First-principles data

aqueous cleavage of the Si-O bond of Si(CH3)2-O in the ring Si(CH3)2O(SiH2O)2 (a cluster model of a low-k organosilicate) by HF, 3 further explicit waters, etchant at 1 mol/L, associative path by r2SCAN-D4/SMD//B3LYP-D4 (remark: this method missed its lab check; the change with temperature is unreliable) -> log₁₀(k$_{TST}$/s⁻¹) per bond (80 °C, [etchant] = 1 M) -1.1
gas-phase reaction ZrCl4(NH2Me) → ZrCl4 + MeNH2 by a collision-limit estimate on ωB97M-V//PBE0-D3(BJ) (remark: not checked against measurements) -> log10 of an upper bound on the high-pressure rate constant in s⁻¹ at 200 °C 6.0, log10 of an upper bound on the high-pressure rate constant in s⁻¹ at 300 °C 8.0, log10 of an upper bound on the high-pressure rate constant in s⁻¹ at 400 °C 9.4